* Mg₆MnAs₂ [P6̄2m, hexagonal], under uniaxial strain of +0.75% in the [0001] direction: TPSS total magnetic moment per atom 0.42 μ_B/atom
* FeCo2Ga [P4/mmm]: DFT-r2SCAN total magnetic moment per atom 1.27 μ_B/atom [experiment: FeCo2Ga (Heusler): saturation moment per atom 1.26 μB]